Calculated properties

## Zr3Sc3Ru2Au4 in I4/mmm
DFT (PBEsol) results
calculated bandgap: 0.00 eV

## In₂YLa₅N₂ in I4/mmm
r2SCAN meta-GGA results
calculated bandgap: 0.00 eV

## Fe4Pd3Pt in C222
EAM (force field) results
Debye characteristic temperature from elastic data: 299.0 K

## W₂Zr₃ in I4/mmm, on the lattice of Ta3W2
r2SCAN-L results
calculated bandgap: 0.00 eV

## Al₄As₃Bi in Amm2
r2SCAN meta-GGA results
mh* (harmonic average over directions): 0.189 m0
Hill shear modulus: 38.71 GPa
aggregate Young's modulus Y (VRH): 97.01 GPa
isotropic Poisson ratio (VRH): 0.253
polycrystalline longitudinal sound velocity: 5.101 km s⁻¹

## SrO₂ in Immm
DFT (PBEsol) results
calculated bandgap: 2.04 eV

## SnAuBa in P6₃/mmc, -0.75% biaxial strain in the (11-20) plane
DFT (PBEsol) results
electronic density of states near the Fermi level (within about 0.2 eV): 1.100 states/eV per atom
strain energy: 0.685 meV atom⁻¹
mean in-plane stress (negative in compression): -0.461 GPa

## Cs2PdBr4 in I4/mmm
r2SCAN meta-GGA results
calculated Eg^dir: 1.741 eV

## PdYP in F-43m
PET-OMAD-S+D3(BJ) (machine-learned potential) results
bulk elastic modulus: 119 GPa

## LaLuY2O6 in Pm
SevenNet-l3i5 (machine-learned potential) results
Hill shear modulus: 39.73 GPa
aggregate Young's modulus Y (VRH): 108.0 GPa
highest zone-center phonon frequency of the computed cell: 569.9 cm⁻¹
mixing energy relative to LaYO₃ and LuYO₃ in the P2/m structure: 5.280 meV atom⁻¹
isotropic Poisson ratio (VRH): 0.360
polycrystalline longitudinal sound velocity: 5.159 km s⁻¹

## PtRhW in Imm2
MS-PBEl results
electronic density of states near the Fermi level (within about 0.2 eV): 0.564 states/eV per atom
avg. Fermi velocity vF: 5.859 10⁵ m/s

## ordered Ga₀.₁₂₅Al₀.₈₇₅N in Cmmm, +1% biaxial strain in the (001) plane
r2SCAN meta-GGA results
length of lattice vector a: 5.800 Å
lattice constant b: 16.40 Å
lattice parameter c: 2.863 Å
ρ_calc: 4.519 g/cm^3
mean nearest-neighbour distance: 2.027 Å
smallest first-neighbour distance of aluminum: 2.004 Å